DFT results

Q: What does r²SCAN give for Zr2IrSn (Amm2)?
A: The net spin moment is 0.00 μB per atom.

Q: What does r²SCAN+U give for CaW2O6 (Pmn21)?
A: The E_f is -2.44 eV/atom.